First-principles data

HSE06 hybrid DFT predicts that C on Si's site next to Cl on C's site in 4H-SiC in P63mc (4H polytype, charge 0, spin 1/2, on the hexagonal site of C and the quasi-cubic site of Si, about Cs symmetry) has a combined contribution of all carbon atoms to the net spin magnetisation of 0.29 electrons, a combined contribution of all chlorine atoms to the net spin magnetisation of 0.02 electrons and a combined contribution of all silicon atoms to the net spin magnetisation of 0.69 electrons.